Calculated properties

Within r²SCAN, Ca$_2$TiO(PO$_4$)$_2$ (Cc) is found to have a highest longitudinal piezoelectric constant e of 1.91 C m⁻², an effective d$_{33}$ along the optimum direction of 16.9 pC/N, a max. piezo charge constant d (shear mode) of 18.1 pC/N, a magnitude of the piezoelectric charge constant under hydrostatic pressure of 12.0 pC/N, a largest longitudinal piezoelectric voltage constant of 51.2 mV m/N and a maximum piezoelectric coupling k² for the thickness mode of 6.7 %.

SrPbSiO$_4$ (P2$_1$2$_1$2$_1$) was studied in r²SCAN, where its highest longitudinal piezoelectric constant e equals 0.22 C m⁻², its effective d$_{33}$ along the optimum direction equals 2.6 pC/N, its max. piezo charge constant d (shear mode) equals 7.9 pC/N, its magnitude of the piezoelectric charge constant under hydrostatic pressure equals 0.0 pC/N, its largest longitudinal piezoelectric voltage constant equals 17.2 mV m/N and its maximum piezoelectric coupling k² for the thickness mode equals 0.2 %.

MgHfWO$_6$ (P4$_2$nm) was studied in r²SCAN, where its highest longitudinal piezoelectric constant e equals 0.15 C m⁻², its effective d$_{33}$ along the optimum direction equals 0.7 pC/N, its max. piezo charge constant d (shear mode) equals 1.5 pC/N, its magnitude of the piezoelectric charge constant under hydrostatic pressure equals 0.4 pC/N, its largest longitudinal piezoelectric voltage constant equals 2.6 mV m/N and its maximum piezoelectric coupling k² for the thickness mode equals 0.0 %.

Within r²SCAN, LaYCu$_2$O$_2$S$_2$ (P4mm) is found to have a highest longitudinal piezoelectric constant e of 0.95 C m⁻², an effective d$_{33}$ along the optimum direction of 18.9 pC/N, a max. piezo charge constant d (shear mode) of 47.8 pC/N, a magnitude of the piezoelectric charge constant under hydrostatic pressure of 2.2 pC/N, a largest longitudinal piezoelectric voltage constant of 87.1 mV m/N and a maximum piezoelectric coupling k² for the thickness mode of 3.4 %.

Within r²SCAN, Zr3SiO8 (I-42m) is found to have a highest longitudinal piezoelectric constant e of 2.62 C m⁻², a magnitude of the piezoelectric charge constant under hydrostatic pressure of 0.0 pC/N, a largest longitudinal piezoelectric voltage constant of 208 mV m/N, a maximum piezoelectric coupling k² for the thickness mode of 11.6 %, a largest squared electromechanical coupling factor for thickness-shear vibration of 85.5 % and a maximum clamped-film piezoelectric constant e$_{31}$,f of 9.99 C m⁻².

Within r²SCAN+rVV10 and r²SCAN, NbSeO$_5$ (P1) is found to have a highest longitudinal piezoelectric constant e of 2.29 C m⁻², an effective d$_{33}$ along the optimum direction of 22.7 pC/N, a max. piezo charge constant d (shear mode) of 40.5 pC/N, a magnitude of the piezoelectric charge constant under hydrostatic pressure of 12.8 pC/N, a largest longitudinal piezoelectric voltage constant of 145 mV m/N and a maximum piezoelectric coupling k² for the thickness mode of 12.6 %.

Y4AgBiS8 (R3m) was studied in r²SCAN+rVV10 and r²SCAN, where its highest longitudinal piezoelectric constant e equals 0.37 C m⁻², its effective d$_{33}$ along the optimum direction equals 4.4 pC/N, its max. piezo charge constant d (shear mode) equals 5.1 pC/N, its magnitude of the piezoelectric charge constant under hydrostatic pressure equals 3.1 pC/N, its largest longitudinal piezoelectric voltage constant equals 33.5 mV m/N and its maximum piezoelectric coupling k² for the thickness mode equals 1.0 %.

Ga2SeS2 (Cc) was studied in r²SCAN, where its highest longitudinal piezoelectric constant e equals 0.23 C m⁻², its effective d$_{33}$ along the optimum direction equals 3.8 pC/N, its max. piezo charge constant d (shear mode) equals 7.7 pC/N, its magnitude of the piezoelectric charge constant under hydrostatic pressure equals 4.2 pC/N, its largest longitudinal piezoelectric voltage constant equals 47.3 mV m/N and its maximum piezoelectric coupling k² for the thickness mode equals 0.8 %.

Within r²SCAN+U and HSE06, BaCrAsO$_6$ (P312) is found to have a highest longitudinal piezoelectric constant e of 0.06 C m⁻², an effective d$_{33}$ along the optimum direction of 0.6 pC/N, a max. piezo charge constant d (shear mode) of 1.2 pC/N, a magnitude of the piezoelectric charge constant under hydrostatic pressure of 0.0 pC/N, a largest longitudinal piezoelectric voltage constant of 3.9 mV m/N and a maximum piezoelectric coupling k² for the thickness mode of 0.0 %.

Within r²SCAN, Ba$_3$Ho$_4$O$_9$ (R32) is found to have a highest longitudinal piezoelectric constant e of 0.05 C m⁻², an effective d$_{33}$ along the optimum direction of 0.3 pC/N, a max. piezo charge constant d (shear mode) of 4.3 pC/N, a magnitude of the piezoelectric charge constant under hydrostatic pressure of 0.0 pC/N, a largest longitudinal piezoelectric voltage constant of 1.6 mV m/N and a maximum piezoelectric coupling k² for the thickness mode of 0.0 %.

Within r²SCAN, Cu$_2$HgSiSeS$_3$ (Cm) is found to have a highest longitudinal piezoelectric constant e of 0.47 C m⁻², an effective d$_{33}$ along the optimum direction of 6.2 pC/N, a max. piezo charge constant d (shear mode) of 16.4 pC/N, a magnitude of the piezoelectric charge constant under hydrostatic pressure of 1.3 pC/N, a largest longitudinal piezoelectric voltage constant of 47.3 mV m/N and a maximum piezoelectric coupling k² for the thickness mode of 1.4 %.

HgIn$_4$P$_4$S (R3m) was studied in r²SCAN+rVV10 and r²SCAN, where its highest longitudinal piezoelectric constant e equals 0.27 C m⁻², its effective d$_{33}$ along the optimum direction equals 2.4 pC/N, its max. piezo charge constant d (shear mode) equals 3.1 pC/N, its magnitude of the piezoelectric charge constant under hydrostatic pressure equals 1.5 pC/N, its largest longitudinal piezoelectric voltage constant equals 20.5 mV m/N and its maximum piezoelectric coupling k² for the thickness mode equals 0.5 %.

mercuric iodate (P2$_1$) was studied in r²SCAN+rVV10 and r²SCAN, where its highest longitudinal piezoelectric constant e equals 0.63 C m⁻², its effective d$_{33}$ along the optimum direction equals 8.2 pC/N, its max. piezo charge constant d (shear mode) equals 13.9 pC/N, its magnitude of the piezoelectric charge constant under hydrostatic pressure equals 10.4 pC/N, its largest longitudinal piezoelectric voltage constant equals 65.9 mV m/N and its maximum piezoelectric coupling k² for the thickness mode equals 3.8 %.

tolovkite (IrSbS) (P213) was studied in r²SCAN, where its highest longitudinal piezoelectric constant e equals 0.05 C m⁻², its effective d$_{33}$ along the optimum direction equals 0.3 pC/N, its max. piezo charge constant d (shear mode) equals 0.5 pC/N, its magnitude of the piezoelectric charge constant under hydrostatic pressure equals 0.0 pC/N, its largest longitudinal piezoelectric voltage constant equals 1.8 mV m/N and its maximum piezoelectric coupling k² for the thickness mode equals 0.0 %.

Within PBEsol+U, La$_5$V$_2$O$_{12}$ (C2) is found to have a highest longitudinal piezoelectric constant e of 1.19 C m⁻², an effective d$_{33}$ along the optimum direction of 7.5 pC/N, a max. piezo charge constant d (shear mode) of 18.4 pC/N, a magnitude of the piezoelectric charge constant under hydrostatic pressure of 5.4 pC/N, a largest longitudinal piezoelectric voltage constant of 41.1 mV m/N and a maximum piezoelectric coupling k² for the thickness mode of 4.2 %.

Within r²SCAN+rVV10 and r²SCAN, beryllium hypophosphite (P4$_1$2$_1$2) is found to have a highest longitudinal piezoelectric constant e of 0.00 C m⁻², an effective d$_{33}$ along the optimum direction of 0.0 pC/N, a max. piezo charge constant d (shear mode) of 1.8 pC/N, a magnitude of the piezoelectric charge constant under hydrostatic pressure of 0.0 pC/N, a largest longitudinal piezoelectric voltage constant of 0.0 mV m/N and a maximum piezoelectric coupling k² for the thickness mode of 0.0 %.

Within r²SCAN, BaSn$_3$O$_4$ (P-62c) is found to have a highest longitudinal piezoelectric constant e of 0.16 C m⁻², an effective d$_{33}$ along the optimum direction of 7.6 pC/N, a max. piezo charge constant d (shear mode) of 15.2 pC/N, a magnitude of the piezoelectric charge constant under hydrostatic pressure of 0.0 pC/N, a largest longitudinal piezoelectric voltage constant of 70.4 mV m/N and a maximum piezoelectric coupling k² for the thickness mode of 0.5 %.

Within r²SCAN, HP-Bi2O3 (P31c) is found to have a highest longitudinal piezoelectric constant e of 1.44 C m⁻², an effective d$_{33}$ along the optimum direction of 21.1 pC/N, a max. piezo charge constant d (shear mode) of 39.9 pC/N, a magnitude of the piezoelectric charge constant under hydrostatic pressure of 1.0 pC/N, a largest longitudinal piezoelectric voltage constant of 53.7 mV m/N and a maximum piezoelectric coupling k² for the thickness mode of 5.7 %.

Within r²SCAN, YBiCu2O2S2 (P4mm, No. 99) is found to have a highest longitudinal piezoelectric constant e of 0.71 C m⁻², an effective d$_{33}$ along the optimum direction of 10.3 pC/N, a max. piezo charge constant d (shear mode) of 25.3 pC/N, a magnitude of the piezoelectric charge constant under hydrostatic pressure of 1.9 pC/N, a largest longitudinal piezoelectric voltage constant of 35.7 mV m/N and a maximum piezoelectric coupling k² for the thickness mode of 1.3 %.

Zn$_2$Mn$_3$O$_8$ (P6$_3$mc) was studied in r²SCAN+U and HSE06, where its highest longitudinal piezoelectric constant e equals 0.15 C m⁻², its effective d$_{33}$ along the optimum direction equals 0.3 pC/N, its max. piezo charge constant d (shear mode) equals 0.4 pC/N, its magnitude of the piezoelectric charge constant under hydrostatic pressure equals 1.2 pC/N, its largest longitudinal piezoelectric voltage constant equals 2.8 mV m/N and its maximum piezoelectric coupling k² for the thickness mode equals 0.1 %.

Zr$_3$O$_3$N$_2$ (Cm) was studied in r²SCAN, where its highest longitudinal piezoelectric constant e equals 0.30 C m⁻², its effective d$_{33}$ along the optimum direction equals 2.2 pC/N, its max. piezo charge constant d (shear mode) equals 4.3 pC/N, its magnitude of the piezoelectric charge constant under hydrostatic pressure equals 1.3 pC/N, its largest longitudinal piezoelectric voltage constant equals 14.0 mV m/N and its maximum piezoelectric coupling k² for the thickness mode equals 0.2 %.

Within r²SCAN, Y2TeO6 (P212121) is found to have a highest longitudinal piezoelectric constant e of 0.26 C m⁻², an effective d$_{33}$ along the optimum direction of 2.0 pC/N, a max. piezo charge constant d (shear mode) of 5.8 pC/N, a magnitude of the piezoelectric charge constant under hydrostatic pressure of 0.0 pC/N, a largest longitudinal piezoelectric voltage constant of 18.0 mV m/N and a maximum piezoelectric coupling k² for the thickness mode of 0.3 %.

minyulite (KAl$_2$(PO$_4$)$_2$(OH)·4H$_2$O) was studied in r²SCAN+rVV10 and r²SCAN, where its highest longitudinal piezoelectric constant e equals 0.90 C m⁻², its effective d$_{33}$ along the optimum direction equals 10.8 pC/N, its max. piezo charge constant d (shear mode) equals 23.9 pC/N, its magnitude of the piezoelectric charge constant under hydrostatic pressure equals 7.9 pC/N, its largest longitudinal piezoelectric voltage constant equals 175 mV m/N and its maximum piezoelectric coupling k² for the thickness mode equals 13.2 %.

Within r²SCAN, ZnAlAsS (R3m) is found to have a highest longitudinal piezoelectric constant e of 0.18 C m⁻², an effective d$_{33}$ along the optimum direction of 0.9 pC/N, a max. piezo charge constant d (shear mode) of 1.1 pC/N, a magnitude of the piezoelectric charge constant under hydrostatic pressure of 2.1 pC/N, a largest longitudinal piezoelectric voltage constant of 10.7 mV m/N and a maximum piezoelectric coupling k² for the thickness mode of 0.2 %.

V$_2$MoSiO$_6$ (P1) was studied in r²SCAN+U and HSE06, where its highest longitudinal piezoelectric constant e equals 0.85 C m⁻², its effective d$_{33}$ along the optimum direction equals 5.4 pC/N, its max. piezo charge constant d (shear mode) equals 9.6 pC/N, its magnitude of the piezoelectric charge constant under hydrostatic pressure equals 1.3 pC/N, its largest longitudinal piezoelectric voltage constant equals 46.7 mV m/N and its maximum piezoelectric coupling k² for the thickness mode equals 1.8 %.

Within r²SCAN, P$_2$Se$_2$O$_9$ (Cc) is found to have a highest longitudinal piezoelectric constant e of 0.84 C m⁻², an effective d$_{33}$ along the optimum direction of 13.5 pC/N, a max. piezo charge constant d (shear mode) of 31.3 pC/N, a largest longitudinal piezoelectric voltage constant of 63.5 mV m/N, a maximum piezoelectric coupling k² for the thickness mode of 3.8 % and a largest squared electromechanical coupling factor for thickness-shear vibration of 10.1 %.

C24H20BCs (I-42m) was studied in r²SCAN+rVV10 and r²SCAN, where its highest longitudinal piezoelectric constant e equals 0.03 C m⁻², its magnitude of the piezoelectric charge constant under hydrostatic pressure equals 0.0 pC/N, its maximum piezoelectric coupling k² for the thickness mode equals 0.3 %, its maximum clamped-film piezoelectric constant e$_{31}$,f equals 0.05 C m⁻² and its energy-harvesting figure of merit FOM_max equals 0.11 GPa.

Within r²SCAN+rVV10 and r²SCAN, Cd$_2$ZnTe$_2$Se (Cmc2$_1$) is found to have a highest longitudinal piezoelectric constant e of 0.17 C m⁻², an effective d$_{33}$ along the optimum direction of 3.3 pC/N, a max. piezo charge constant d (shear mode) of 5.6 pC/N, a magnitude of the piezoelectric charge constant under hydrostatic pressure of 0.3 pC/N, a largest longitudinal piezoelectric voltage constant of 35.5 mV m/N and a maximum piezoelectric coupling k² for the thickness mode of 0.4 %.

Within r²SCAN+U and HSE06, NiGeTaO$_6$ (P4$_2$nm) is found to have a highest longitudinal piezoelectric constant e of 0.47 C m⁻², an effective d$_{33}$ along the optimum direction of 1.9 pC/N, a max. piezo charge constant d (shear mode) of 4.6 pC/N, a magnitude of the piezoelectric charge constant under hydrostatic pressure of 0.9 pC/N, a largest longitudinal piezoelectric voltage constant of 12.0 mV m/N and a maximum piezoelectric coupling k² for the thickness mode of 0.4 %.

Within r²SCAN, half-Heusler ZrPtSn is found to have a highest longitudinal piezoelectric constant e of 0.02 C m⁻², an effective d$_{33}$ along the optimum direction of 0.1 pC/N, a max. piezo charge constant d (shear mode) of 0.2 pC/N, a magnitude of the piezoelectric charge constant under hydrostatic pressure of 0.0 pC/N, a largest longitudinal piezoelectric voltage constant of 0.8 mV m/N and a maximum piezoelectric coupling k² for the thickness mode of 0.0 %.

Within r²SCAN, Ag$_2$MgSiS$_4$ (I-4) is found to have a highest longitudinal piezoelectric constant e of 0.38 C m⁻², an effective d$_{33}$ along the optimum direction of 9.6 pC/N, a max. piezo charge constant d (shear mode) of 20.6 pC/N, a magnitude of the piezoelectric charge constant under hydrostatic pressure of 0.0 pC/N, a largest longitudinal piezoelectric voltage constant of 130 mV m/N and a maximum piezoelectric coupling k² for the thickness mode of 2.3 %.

Rb2PbO3 (Cmc21) was studied in r²SCAN, where its highest longitudinal piezoelectric constant e equals 0.39 C m⁻², its effective d$_{33}$ along the optimum direction equals 14.3 pC/N, its max. piezo charge constant d (shear mode) equals 32.9 pC/N, its magnitude of the piezoelectric charge constant under hydrostatic pressure equals 1.9 pC/N, its largest longitudinal piezoelectric voltage constant equals 156 mV m/N and its maximum piezoelectric coupling k² for the thickness mode equals 2.8 %.